compound & system & method & result \\
\hline
anatase TiO$_{2}$(001) with a terminal hydroxyl coverage of 4.7 OH/nm² & reaction O-TiF3* + H2O → O-TiF2(OH)* + HF (co-reactant's ligand exchange; following O-H* + TiF4 → O-TiF3* + HF; the grafted Ti is bonded to one O and one OH of the surface), surface cell area 1.28 nm² & r2SCAN+rVV10 & Ti-O bond length of the newly formed bond in the product 1.88 angstrom \\
(101)-oriented alpha-cristobalite SiO$_{2}$ with a silanol number of 4.9 OH/nm2 (all single silanols) & reaction O-H* + Ti(OEt)4 → O-Ti(OEt)3* + EtOH (first ligand exchange), 1.63 nm² surface cell & r2SCAN+rVV10 & length of the newly formed Ti–O bond in the product 1.83 angstrom \\